amorphous InGaZnO4 (a-InGaZnO4), O atom (bonded to 3 Ga and 1 Zn; 3.90 Å from the defect) at interstitial H (charge -1; as H on metal; nearest metals Zn at 1.7 Å, In at 2.1 Å, Zn at 2.9 Å, Ga at 3.0 Å and In at 3.2 Å) / r²SCAN (remark: such values missed their lab check; a learned potential made the glass; usually not the lowest form at this charge; includes a lasting rearrangement of the glass) / quadrupole coupling C_Q of ¹⁷O: -2.08 MHz / field-gradient asymmetry η: 0.69